Calculated properties

r²SCAN predicts that an In atom (with a share of the trapped electrons; neighbours O at 2.11, 2.13 and 2.25 Å; nearest metal In at 2.80 Å; 1.73 Å from the defect) at an O vacancy (charge 0; the missing O was bonded to 3 In; nearest metals In at 1.7 Å, In at 2.3 Å, In at 2.5 Å, In at 3.0 Å and In at 3.2 Å) in amorphous In-Zn oxide (In:Zn = 2:1) (remark: a learned potential made the glass; the structure isn't a minimum in HSE06) has an additional s electron count in the atom's sphere compared with its defect-free value of 0.17.